Crystal  Space group  System  Method  Remark  Energy of substitution [eV]
In2MgSe4  #82  iodine atom occupying a selenium lattice site (I_Se), substituted fraction x = 1/20  DFT-HSE06  doubtful: it includes the strain energy of another functional's geometry  1.68
CaPd6Sn6  C2/m  In substituting for Sn (site 2 of 3), 1 in 12  PET-OMat-S (machine-learned potential)  -  -0.14
AgBC4N4  #215  aluminum atom occupying a nitrogen lattice site (Al_N), substituted fraction x = 1/16  DFT (LDA)  doubtful: it includes the strain energy of another functional's geometry  4.62
Zr5CSb3  #193  titanium atom occupying a zirconium lattice site (Ti_Zr) (17-fold site), substituted fraction x = 1/20  mBEEF  doubtful: it includes the strain energy of another functional's geometry  0.78
Ga2AgAu5  #140  copper atom occupying a silver lattice site (Cu_Ag), substituted fraction x = 1/4  MACE-MPA-0 (machine-learned potential)  -  0.14
LiFeC2O6  R-3  S substituting for O, 1 in 24  DFT-r2SCAN  not the ground state  3.71
MoTiV2O8  #71  phosphorus atom occupying an oxygen lattice site (P_O) (next to 1 Mo, 1 Ti and 1 V), substituted fraction x = 1/24  DFT-PBEsol  -  5.96
ordered W0.75Mo0.25Se1.5Te0.5  #25  antimony atom occupying a tellurium lattice site (Sb_Te), substituted fraction x = 1/4  SevenNet-l3i5+D3(BJ) (machine-learned potential)  -  0.61
Y2CuGa  P4/mmm  Hg substituting for Ga, 1 in 8  BEEF-vdW  doubtful: it includes the strain energy of another functional's geometry  0.65
HfPtGa  P-62c  Sc substituting for Hf, 1 in 12  MACE-MPA-0 (machine-learned potential)  -  -0.34
Hf3Ta2S3Se7  P3m1  Cl substituting for Se (site 4 of 7), 1 in 21  rVV10  -  -0.80
FeMnSi2  #225  nickel atom occupying a manganese lattice site (Ni_Mn), substituted fraction x = 1/8  SevenNet-l3i5 (machine-learned potential)  -  0.00
InGaSb2  C222  Si substituting for In, 1 in 8  OFR2  doubtful: it includes the strain energy of another functional's geometry  0.94
Rh3Nb2Ta  #123  tungsten atom occupying a tantalum lattice site (W_Ta), substituted fraction x = 1/4  r2SCAN+rVV10  -  0.72
ordered PbS0.25Se0.5Te0.25  #160  antimony atom occupying a lead lattice site (Sb_Pb) (next to 3 Se and 3 Te), substituted fraction x = 1/16  DFT-PBEsol  -  1.09
SnTiSe4  #164  hafnium atom occupying a tin lattice site (Hf_Sn), substituted fraction x = 1/8  optB88-vdW  doubtful: it includes the strain energy of another functional's geometry  -3.16
La2AuAl7  P4mm  Si substituting for Al (site 2 of 5), 1 in 28  r2SCAN+SOC  doubtful: it includes the strain energy of another functional's geometry  0.13
Al2Zr2Hf2C5  #8  silicon atom occupying an aluminum lattice site (Si_Al) (4-fold site), substituted fraction x = 1/6  DFT-PBEsol  -  -0.15
Fe3Ge  Pm-3m  Bi substituting for Ge, 1 in 8  MS-B86bl  doubtful: it includes the strain energy of another functional's geometry  2.83
Nb2CN  #187  chlorine atom occupying a carbon lattice site (Cl_C), substituted fraction x = 1/8  TM  doubtful: it includes the strain energy of another functional's geometry  2.81
TiTaAl4  I-4m2  Ga substituting for Al (next to 8 Al and 4 Ti), 1 in 16  r2SCAN+SOC  doubtful: it includes the strain energy of another functional's geometry  -0.03
GaCo4Y2Ge3  #115  silicon atom occupying a gallium lattice site (Si_Ga), substituted fraction x = 1/4  GAM  doubtful: it includes the strain energy of another functional's geometry  -0.94
B2 RuTi  #221  lead atom occupying a ruthenium lattice site (Pb_Ru), substituted fraction x = 1/16  DFT-HSE06  -  4.20
Ga3AgCa2Ge4  #21  lithium atom occupying a gallium lattice site (Li_Ga) (4-fold site), substituted fraction x = 1/9  DFT-r2SCAN  -  -1.27